Calculated properties

r2SCAN meta-GGA gives tetragonal SrCdZnSi2 in I-4m2 a volume of 21 Å3/atom.
N12 gives trigonal MgLaCu2P2 in P-3m1 (remark: doubtful: it relaxed to a cell whose proportions differ from the given one's by over 8%) an elastic stiffness constant C33 of 115.6 GPa, an elastic stiffness constant C44 of 66.96 GPa, a Hill-averaged Poisson ratio of 0.279, an isotropic aggregate VP of 5.412 km s⁻¹, a shear sound speed (polycrystalline) of 2.997 km s⁻¹ and a Debye temperature derived from elastic moduli of 393.1 K.
PBEsol+U predicts that TlMnF6 in R-3 (on the lattice of TlCoF6) (remark: doubtful: the result may owe much to the strain of another method's geometry) has a largest atomic spin magnetic moment of 2.929 μB.
EAM (force field) predicts that hexagonal Cu3Al in P6_3/mmc has a volume of 13 Å3/atom.
TM predicts that ZrReSn2S8 in C2/m has a calculated bandgap of 0.0 eV.
DFT-LDA predicts that SnSi2Ge3 in I-4m2 has a calculated bandgap of 0.2 eV.
r²SCAN+rVV10 gives tetragonal SrRhSn in P4/nmm a density of states N(E) averaged over approximately EF ± 0.2 eV of 0.716 states/eV per atom.
GGA-PBEsol gives rhombohedral KTlO2 in R-3m a lowest zone-center optical phonon frequency (negative if imaginary) of 103.5 1/cm.
r2SCAN meta-GGA gives AuIn in P4/nmm (remark: doubtful) a density of 11.82 g cm⁻³.
HSE06 hybrid DFT predicts that orthorhombic Rb2AuBr in Cmcm (keeping the Rb2AuCl lattice) has a calculated bandgap of 0.8 eV.
r2SCAN meta-GGA gives Y2SbO2 in I4/mmm a density of 5.613 g cm⁻³, a ⟨dNN⟩ of 2.476 Å, a unit-cell parameter a of 3.842 Å, a c of 13.29 Å and an average distance from the Sb site to its 20 nearest neighbors of 3.705 Å.
r2SCAN meta-GGA predicts that La2Sc2Si2N in I4/mmm has an electrical resistivity at 300 K of 161 micro-ohm cm.
GGA-PBEsol gives InAl3N4 in Pm (+1% biaxial strain in the (010) plane) a volume of 12 Å3/atom.
GGA-PBEsol predicts that cubic TaNiGa in F-43m has an enthalpy of formation of -0.4 eV/atom.
vdW-DF gives MgTiAu2 in P63/mmc (on the lattice of MgScAu2) a calculated bandgap of 0.0 eV.
r2SCAN meta-GGA predicts that Cs2Li4Br3Cl3 in I222 has a maximum phonon frequency at Γ (simulation cell) of 382.1 1/cm and an E_mix (ref. CsLi2Br3 and CsLi2Cl3, both P-4m2) of 4.432 meV/atom.
GGA-PBEsol predicts that orthorhombic CoCuPd8 in Cmmm (at 9 gigapascals) has a net magnetic moment μ of 0.4 μ_B/atom.
DFT-LDA gives C7Si in R3m an enthalpy of formation of 0.3 eV/atom.
GGA-PBEsol gives tetragonal Mg2Ga in P4/nmm (keeping the Mg2Si lattice) an e-ph resistivity at 300 K (I ∥ ab) of 9.471 micro-ohm cm, a phonon-limited resistivity along the c axis at 300 K of 16.78 micro-ohm cm, a total EPC strength λ of 0.424 and a 300 K electron mean free path of 10.92 nm.
MEAM (force field) predicts that 4H-silicon carbide (ε_[11-20] = +2.4%, uniaxial) has a strain energy per atom of 6.587 meV/atom and a σ (uniaxial, tension positive) of 8.457 GPa.
PET-OMat-S (machine-learned potential) gives tetragonal NiRu in P4/mmm (remark: without LO-TO splitting) a highest Γ-point phonon frequency of 231 1/cm.
OFR2 predicts that hexagonal TaNi5 in P-62m (ε_[0001] = -3%, uniaxial) has a volume of 11 Å3/atom.
DFT-LDA predicts that LaBiO4 in I41/a has a volume of 14 Å3/atom.
GGA-PBEsol predicts that tetragonal Sc2CuIn in P4/mmm (at 1 gigapascals) has a lowest zone-center optical phonon frequency (negative if imaginary) of 110.9 1/cm.
HSE06 hybrid DFT gives orthorhombic Ta5Pb in Cmmm (remark: without LO-TO splitting) a highest Γ-point phonon frequency of 191 1/cm.
GGA-PBEsol gives tetragonal PtIrSi in P4/nmm a density of states N(E) averaged over approximately EF ± 0.2 eV of 0.492 states/eV per atom, an elastic stiffness constant C11 of 285.6 GPa, an elastic stiffness constant C12 of 180.2 GPa, an elastic stiffness constant C13 of 197.9 GPa, an elastic stiffness constant C33 of 358.8 GPa and an elastic stiffness constant C44 of -1.89 GPa.
PBEsol+D3(BJ) predicts that orthorhombic Cs2MgI3Cl in Immm has a calculated bandgap of 3.3 eV.
HSE06 hybrid DFT gives trigonal TiTa2CN2 in P3m1 a net magnetic moment μ of 0.0 μ_B/atom.
GGA-PBEsol predicts that tetragonal LaLuH4 in P4/mmm (1:1 superlattice) has a volume of 12 Å3/atom.
r2SCAN meta-GGA gives rhombohedral Pd2Zn3 in R-3m a unit-cell parameter a of 4.198 Å, a c of 13.80 Å, a density of 9.670 g cm⁻³ and a ⟨dNN⟩ of 2.588 Å.
MACE-MPA-0+D3(BJ) (machine-learned potential) predicts that monoclinic Y2O2IBr in C2/m has a compression modulus of 32 GPa.
PET-OMAD-S+D3(BJ) (machine-learned potential) gives 1T-hafnium disulphide in P-3m1 a volume of 20 Å3/atom.